Task: estimate the r²SCAN-D4//ωB97X-D3(BJ) result for e + CF3OH → F + CF2OH+ + 2e (dissociative ionization, gas phase) (parent molecule: trifluoromethanol).
Answer: thermochemical threshold at 0 K 13.17 eV

Q: What does ωB97M-V//ωB97X-D3(BJ) give for the gas-phase unimolecular decomposition of the PO2I cation to POI + O⁺ (remark: not checked against measurements)?
A: The energy of dissociation at 0 K is 8.10 eV.